Simulation summary

We ran HISS on the H_i–Sn_Hf pair in monoclinic hafnium(IV) oxide (P2_1/c) (total spin moment of 1 μB in the 0 charge state and 0 μB in the -1 charge state, with a metastable structure in the -1 charge state) (remark: one charge is never the lowest (negative U); such barriers missed their lab check, and real ones can be far lower) and found that its classical capture barrier from the configuration-coordinate curves (electron capture at charge 0) is 0.08 eV and its Marcus capture barrier (electron capture at charge 0) is 0.05 eV.